Compound & Symmetry & System & Functional & Remark & Result & expt. \\
\hline
Ga6P2As3Sb & Pmm2 & In substituting for Ga (site 1 of 4), 1 in 12 & AM05 & doubtful: it includes the strain energy of another functional's geometry & ΔE$_{sub}$ 0.41 eV & - \\
Sr2In3 & C2/m & Ag substituting for In (9-fold site), 1 in 18 & DFT-HSE06 & doubtful: it includes the strain energy of another functional's geometry & ΔE$_{sub}$ 0.33 eV & - \\
FeHgO & C2/m & - & mBEEF & doubtful: it includes the strain energy of another functional's geometry & formation energy -0.60 eV atom⁻¹ & - \\
V2WFe4Ga & Pmmm & - & DFT-PBEsol & - & density of states within about 0.4 eV of the Fermi energy 1.006 states/eV per atom; electron spin polarization in an energy window around E$_F$ 39.41 %; modulus of rigidity (Hill average) 76.70 GPa; polycrystalline Young's modulus (Hill) 208.4 GPa; maximum phonon frequency at Γ (simulation cell) 298.4 cm⁻¹; highest spin moment of any atom 1.496 μ_B & - \\
cubic hafnium pyrovanadate & Pa-3 & lutetium-for-hafnium substitution, 1/4 substitution & DFT-r2SCAN & - & net spin magnetisation per cell 1 μ_B; highest spin moment of any atom 0.062 μ_B & - \\
LaAg3In2 & P63/mmc & (10-10) surface, 8.3 Å film & DFT-HSE06 & - & work function Φ 3.98 eV & - \\
Pt$_4$Sn & C2/c & - & vdW-DF3-opt1 & - & density of states within about 0.4 eV of the Fermi energy 0.591 states/eV per atom & - \\
MgO & Fm-3m & - & DFT-HSE06 & - & a-axis lattice constant 4.201 Å & a = 4.2 Å (periclase, fully sintered) \\
PdCu$_5$Zn$_6$ & C2/m & lithium-for-zinc substitution (next to 6 Cu, 2 Pd and 4 Zn), 1/18 substitution & DFT-PBEsol & - & ΔE$_{sub}$ -0.04 eV & - \\
Ta$_5$Nb$_4$Pd & P4/mmm & neutral tantalum monovacancy (next to 8 Nb and 6 Ta), 40-atom supercell & r2SCAN+SOC & - & density of states within about 0.4 eV of the Fermi energy 1.078 states/eV per atom & - \\
La2Rh4Ge3Si & P-4m2 & neutral Ge vacancy (4-fold site), 40-atom cell, from the pure elements & DFT-HSE06 & doubtful: it includes the strain energy of another functional's geometry & E$_{form}$ 1.85 eV & - \\
BaCuSn & P6$_3$/mmc & gold-for-copper substitution, 1/8 substitution & DFT-r2SCAN & - & ΔE$_{sub}$ -1.02 eV & - \\
HfPdZn$_4$ & P6/mmm & neutral boron interstitial, 36-atom supercell & DFT-r2SCAN & - & density of states within about 0.4 eV of the Fermi energy 0.305 states/eV per atom & - \\
Ni$_2$ZnAl$_2$ & P4/mbm & lithium-for-zinc substitution, 25% Li-doped & DFT-r2SCAN & - & a-axis lattice constant 6.725 Å; unit cell dimension c 2.818 Å; mean dopant-site bond length (CN = 14) 2.810 Å; change in average atomic volume 0.095 % & - \\
(010) Ta$_2$Rh$_3$ surface & Fdd2 & thickness t = 6.6 Å & DFT-r2SCAN & - & calculated band gap 0.00 eV & - \\
Si$_8$CGe$_7$ & Pmm2 & neutral germanium monovacancy (site 3 of 5), relative to the pure elements, supercell of 32 atoms & DFT (LDA) & doubtful: it includes the strain energy of another functional's geometry & E$_{form}$ 2.69 eV & - \\
Cr$_4$Hf$_2$Ge$_5$ & Ibam & neutral chromium antisite on the hafnium site, 44-atom supercell & DFT-PBEsol & - & mean radial shift ⟨Δr⟩ of the defect's first neighbours (negative if inward) -0.038 Å; largest displacement magnitude among host-lattice atoms 0.227 Å & - \\
Sr$_2$CdO$_3$ & Immm & - & DFT-HSE06 & - & calculated smallest direct gap 3.557 eV & - \\
(110) BaAgAlH$_6$ surface & F-43m & thickness t = 10.8 Å & DFT-PBEsol & - & ionization potential 4.44 eV & - \\
BaEu2Cu6Al3 & C2/m & - & DFT-PBEsol & - & crystal density 6.196 g/cc; nearest-neighbor distance averaged over all atoms 2.585 Å; a-axis lattice constant 7.368 Å; unit-cell parameter b 12.75 Å; unit cell dimension c 5.714 Å; conventional-cell β 115.6 ° & - \\
CdTe (cadmium telluride) & Pnma & (110) face, thickness t = 7.9 Å & DFT-r2SCAN & - & electron affinity 3.70 eV & CdTe (cubic, F-43m): electron affinity = 4.28 eV \\
Rb2SrSn2Se4 & C2/m & (010) surface, 8.4 Å film & DFT-HSE06 & - & E$_{surf}$ 0.24 J m-2 & - \\
Ti2Mn4Al3 & P-3m1 & neutral Ti vacancy, 36-atom cell, from the pure elements & BEEF-vdW & doubtful: it includes the strain energy of another functional's geometry & E$_{form}$ 2.81 eV & - \\
(010) NiPS surface & Pca2$_1$ & thickness t = 11.0 Å & DFT-r2SCAN & - & work function Φ 5.13 eV & - \\
(11-20) Fe$_2$Co$_2$Ni surface & R3m & thickness t = 6.2 Å & DFT-HSE06 & doubtful: it includes the strain energy of another functional's geometry & E$_{surf}$ 1.82 J m-2 & - \\
(111) AuAg$_3$In$_8$ surface & Pm-3m & thickness t = 11.4 Å & DFT-r2SCAN & - & calculated band gap 0.00 eV & - \\
Ba$_2$Sr$_2$O$_3$ & Cmm2 & - & MACE-MPA-0 (machine-learned potential) & - & formation energy -2.20 eV atom⁻¹ & - \\
V2MnBr6 & C2/m & sheet, 1 layer & optB86b-vdW & not the ground state & highest spin moment of any atom 4.405 μ_B & - \\
CoAl$_3$ & P-1 & neutral aluminum monovacancy (site 5 of 7), 32-atom supercell & DFT-r2SCAN & - & density of states within about 0.4 eV of the Fermi energy 0.355 states/eV per atom & - \\
MgY2Se3 & - & (001) film, about 9 Å thick (on the ordered crystal's own axes), with Sc for the outermost Y & DFT-PBEsol & - & density of states within about 0.2 eV of the Fermi energy 0.631 states/eV per atom & - \\
TiGeTe$_4$ & Cmc2$_1$ & sheet, 1-layer & SevenNet-0+D3(BJ) (machine-learned potential) & - & formation energy -0.31 eV atom⁻¹ & - \\
RhAu$_4$ & - & (101) film, ~10 Å thick ({531} of the parent cubic lattice) & BEEF-vdW & - & calculated band gap 0.00 eV & - \\